Computed values

monoclinic NaBeZnAs2 (C2/m, No. 12); HSE06; theoretical band gap 0.78 eV
tetragonal AgSn2Se4 (I-4, No. 82); r2SCAN+rVV10; density 5.60 g/cm³
CaPdCd (Pnma); r2SCAN; mean Bader basin volume (Ca) 14.5 Å³; mean Bader basin volume (Pd) 28.4 Å³; mean Bader basin volume (Cd) 24.0 Å³
monoclinic Na3CeY2O6 (C2/m, No. 12); r2SCAN+U; field gradient Vzz (Y) 6.29 ×10²¹ V/m²; field gradient's asymmetry (Y) 0.03